Calculations on the recoil ejection of W from the surface of O/W(110) at a coverage of 3.5 atoms/nm² (one trajectory following a 12.17 eV push of W directly away from the surface along its normal, 10 W-W and 1 W-O bonds holding it, 1.15 Å beneath the uppermost atom, 0.85 nm² cell at 0 K) with r2SCAN molecular dynamics yield a normal kinetic energy of the W atom at 15.54 fs of 10.71 eV, a normal kinetic energy of the W atom at 32.35 fs of 8.74 eV, a normal kinetic energy of the W atom at 47.31 fs of 7.33 eV, a normal kinetic energy of the W atom at 68.31 fs of 5.39 eV, a normal kinetic energy of the W atom at 89.31 fs of 3.89 eV and a normal kinetic energy of the W atom at 116.31 fs of 2.50 eV.